DFT results

formula	system	theory	remark	avg. ICOHP (Si–Si back bonds, intact), before modification, surface Si binding 1 added I [eV]	mean ICOHP of remaining silicon–silicon back bonds after the modification at surface Si attached to 1 added I [eV]
bare buckled-dimer Si(100), p(2×2) cell, following iodine adsorption to 13.5 × 10¹⁴ cm⁻²	periodic surface cell, 1.18 nm² in area	r2SCAN+rVV10	a rebuilt layer, which a real surface needn't reach; from a provisional projection	-5.44	-5.28